Within HSE06, a (010)-oriented surface of ordered Mg0.5Cd0.5S [Pna21, #33] (slab thickness = 12.2 Å) is found to have a mean distance to the nearest neighbour of 2.433 Å, a distance between the film's outermost nuclei of 10.57 Å and a shortest distance between two atoms of 2.356 Å. Within optB86b-vdW, Ta2WMoN4 [P3m1, #156] is found to have a density of states within about 0.4 eV of the Fermi level of 0.301 states/eV per atom. Within r2SCAN, a neutral gallium-on-tin antisite in Mg5GaSn [P4/mmm, #123] (28-atom supercell, elemental reference states) is found to have a formation energy of 0.2 eV. A (010)-oriented surface of Pt5PdGe2Si [Amm2, #38] (slab thickness = 22.8 Å) was studied in PBEsol, where its theoretical band gap equals 0.0 eV. Within r2SCAN+SOC, AgCu9 [Cmmm, #65] is found to have a density of states within about 0.2 eV of the Fermi level of 0.289 states/eV per atom. A (110)-oriented surface of CoNi2 [C2/c, #15] (slab thickness = 10.6 Å) was studied in PBEsol, where its work function equals 4.7 eV. The (10-11) surface of CaZrO3 [R-3] (9.2 Å film) was studied in rigid-ion Morse (force field), where its surface energy equals 1.9 J/m2. A (10-10)-oriented surface of Zr6Ga2Al [P-62m, #189] (slab thickness = 13.0 Å) was studied in r2SCAN, where its density of states within about 0.2 eV of the Fermi level equals 1.347 states/eV per atom.